First-principles data

N-Nb2O5 (space group C2/m) / mTASK / reciprocal of the direction-averaged inverse hole effective mass: 8.857 mₑ
MgAuP (magnesium gold phosphide) (space group P63/mmc), pressure: 8 GPa / r²SCAN / volume change: -8.223 %
Cr3Si-type PtMo3, pressure: 20 GPa / GGA-PBEsol / near-Fermi-level density of states (DOS, window half-width ≈ 0.2 eV): 0.909 states/eV per atom
hcp Mg (space group P63/mmc), +3% biaxial strain in the (0001) plane / r²SCAN (remark: doubtful: the k-mesh, or the interpolation on it, may be too coarse) / c lattice constant: 5.100 Å / density: 1.713 g/cm3 / average distance from each atom to its closest neighbor: 3.172 Å / shortest bond length from Mg to its first coordination sphere: 3.172 Å / strain perpendicular to the (0001) plane: -0.936 % [lab value: unstrained Mg (HCP, P63/mmc): density = 1.74 g/cm³ (298 K); unstrained Mg (hcp, P63/mmc): a = 3.209, c = 5.21 Å (298 K)]
Ni12AlP3 (nickel aluminum phosphide) (space group P4/mmm), pressure: 12 GPa / r2SCAN+rVV10 / theoretical energy gap: 0.00 eV
Ni3AuCu2Sb2 (nickel gold copper antimonide) (space group Amm2) / r²SCAN / density: 10.63 g/cm3 / average distance from each atom to its closest neighbor: 2.566 Å / lattice constant a: 4.161 Å / unit-cell edge length b: 5.836 Å / c lattice constant: 9.562 Å / average Sb-site bond length (12 nearest neighbors): 2.767 Å
hexagonal zinc metatitanate, under uniaxial strain of -1% in the [0001] direction / HSE / theoretical energy gap: 4.84 eV [lab value: unstrained ZnTiO3 (R-3): band gap = 3.1 eV]
MoCr3Al2C2 (molybdenum chromium aluminum carbide) (space group P3m1) / BLYP / theoretical energy gap: 0.00 eV